[r2SCAN on r2SCAN+rVV10 geometries] β-Si3N4(0001) surface with 6.0 F and 6.0 NH per nm², intact adsorbed Hf(OMe)4, coverage 0.67 per nm² (remark: at best metastable, as a reacted form is lower): vacuum-level shift upon adsorption (vs. the adsorbate-free surface) = -0.50 eV
[r2SCAN on r2SCAN+rVV10 geometries] bare wurtzite ZnO(10-10), adsorbed product of the step TiCl3* → TiCl2* + Cl* (earlier: TiCl4 dissociates at its bond to Cl), coverage 0.75 per nm² (remark: the product may have lower forms): vacuum-level shift upon adsorption (vs. the adsorbate-free surface) = 0.43 eV
[r2SCAN on r2SCAN+rVV10 geometries] bare Ge(100), with buckled dimers (p(2×2)), intact adsorbed hexafluoroacetylacetone (enol), coverage 0.78 per nm²: vacuum-level shift upon adsorption (vs. the adsorbate-free surface) = 0.41 eV
[r2SCAN on r2SCAN+rVV10 geometries] Si0.5Ge0.5(100), with OH on each dimer's Si and H on its Ge, on alternate sides of the row, reacted hexafluorobutadiene (inserted into a surface Ge-Si bond), coverage 0.82 per nm² (remark: one random arrangement of the alloy; other products may be lower): vacuum-level shift upon adsorption (vs. the adsorbate-free surface) = 0.29 eV
[r2SCAN on r2SCAN+rVV10 geometries] OH-terminated bixbyite Y2O3(111) with a bridging OH density of 3.1 nm⁻², reacted SiMe3Cl (split into C3H9Si (on O) and Cl (on Y)), coverage 0.52 per nm² (remark: other products may be lower): vacuum-level shift upon adsorption (vs. the adsorbate-free surface) = 0.31 eV
[r2SCAN on r2SCAN+rVV10 geometries] bare monoclinic ZrO2(-111), intact adsorbed CO, coverage 0.75 per nm²: vacuum-level shift upon adsorption (vs. the adsorbate-free surface) = -0.15 eV
[r2SCAN on r2SCAN+rVV10 geometries] clean (-111) face of HfO2 in the monoclinic phase, intact adsorbed SiMe3(OMe), coverage 0.76 per nm²: vacuum-level shift upon adsorption (vs. the adsorbate-free surface) = -0.94 eV
[r2SCAN on r2SCAN+rVV10 geometries] dehydrated amorphous SiO2 with strained, exposed Si sites and 1.4 free OH/nm², intact adsorbed AlEt3, coverage 0.69 per nm² (remark: one small patch, and a learned potential made the glass; the surface is metastable, as it has a lower form; at best metastable, as a reacted form is lower): vacuum-level shift upon adsorption (vs. the adsorbate-free surface) = 0.26 eV
[r2SCAN on r2SCAN+rVV10 geometries] β-Ga2O3 (010) surface without adsorbates, reacted HCl (split into Cl (on Ga) and H (on O)), coverage 0.73 per nm² (remark: the surface is metastable, as it has a lower form; other products may be lower): vacuum-level shift upon adsorption (vs. the adsorbate-free surface) = 0.18 eV
[r2SCAN on r2SCAN+rVV10 geometries] bare In0.5Ga0.5As(110), adsorbed atomic O, coverage 0.69 per nm² (remark: the alloy is an ordered stand-in; a bond of the surface opens): vacuum-level shift upon adsorption (vs. the adsorbate-free surface) = 0.02 eV
[r2SCAN on r2SCAN+rVV10 geometries] amorphous Al2O3 with 7.2 OH per nm², adsorbed product of the step O-H* + SiH3(NiPr2) → O-SiH3* + HNiPr2, coverage 0.90 per nm² (remark: one small patch, and a learned potential made the glass; the surface is metastable, as it has a lower form; the product may have lower forms): vacuum-level shift upon adsorption (vs. the adsorbate-free surface) = 0.12 eV
[r2SCAN on r2SCAN+rVV10 geometries] bare GaAs (110) substrate, adsorbed product of the step MeOH → OMe* + H* (MeOH dissociates at a bond to H), coverage 0.74 per nm² (remark: the product may have lower forms): vacuum-level shift upon adsorption (vs. the adsorbate-free surface) = -0.12 eV
[r2SCAN on r2SCAN+rVV10 geometries] bare anatase TiO2(101), intact adsorbed H2O, coverage 0.86 per nm²: vacuum-level shift upon adsorption (vs. the adsorbate-free surface) = -0.23 eV
[r2SCAN on r2SCAN+rVV10 geometries] bare Cu2O(111), intact adsorbed iPrOH, coverage 0.81 per nm² (remark: another termination may be more stable; the surface is metastable, as it has a lower form; includes a rearrangement of the slab): vacuum-level shift upon adsorption (vs. the adsorbate-free surface) = -0.95 eV
[r2SCAN on r2SCAN+rVV10 geometries] bare MgO (100) substrate, intact adsorbed SiH2(NHtBu)2, coverage 0.71 per nm²: vacuum-level shift upon adsorption (vs. the adsorbate-free surface) = -0.10 eV
[r2SCAN on r2SCAN+rVV10 geometries] a-Ta2O5 with OH coverage of 4.7 nm⁻², intact adsorbed EtOH, coverage 0.79 per nm² (remark: one small patch, and a learned potential made the glass; the surface is metastable, as it has a lower form): vacuum-level shift upon adsorption (vs. the adsorbate-free surface) = -0.10 eV
[r2SCAN on r2SCAN+rVV10 geometries] OH-terminated bixbyite In2O3(111) with a bridging OH density of 3.4 nm⁻², adsorbed product of the step O-InMe2* + H2O2 → O-InMe(OMe)* + H2O (earlier: InMe3 binds at O-H and loses Me as CH4), coverage 0.56 per nm² (remark: the product may have lower forms): vacuum-level shift upon adsorption (vs. the adsorbate-free surface) = 0.23 eV
[r2SCAN on r2SCAN+rVV10 geometries] Si(100)-(2×1) with every dimer capped by one OH and one H, the OH groups aligned on one side of the row, reacted NiCp2 (inserted into a surface Si-Si bond), coverage 0.85 per nm² (remark: the surface is metastable, as it has a lower form; other products may be lower): vacuum-level shift upon adsorption (vs. the adsorbate-free surface) = -0.12 eV
[r2SCAN on r2SCAN+rVV10 geometries] OH/4H-SiC(0001) (1 OH on every top-layer Si), intact adsorbed AlMe3, coverage 1.02 per nm² (remark: an idealized termination): vacuum-level shift upon adsorption (vs. the adsorbate-free surface) = 0.72 eV
[r2SCAN on r2SCAN+rVV10 geometries] bare GaN(10-10), reacted trisilylamine (split into H7NSi3 (on N) and 2 × H (on Ga)), coverage 1.01 per nm² (remark: other products may be lower): vacuum-level shift upon adsorption (vs. the adsorbate-free surface) = -0.32 eV